Calculations on MgCdW2O8 (P2) (+2.4% uniaxial strain along [001]) with DFT-PBE yield an effective mass of electrons of 2.77 m_e.
With SevenNet-l3i5 (machine-learned potential), we obtain for SnSi3O8 (Immm, no. 71) a lowest optical-branch frequency at the BZ center (negative for an imaginary mode) of 88.14 cm⁻¹.
Calculations on MoNbCN (R3m) (at 12 GPa) with PW91 yield a density of states within about 0.2 eV of the Fermi energy of 0.386 states/eV per atom and an average Fermi velocity of 5.340 10⁵ m/s.
Calculations on In3GaN4 (R3m, no. 160) with PET-OMat-S (machine-learned potential) yield a formation energy per atom of -0.05 eV atom⁻¹.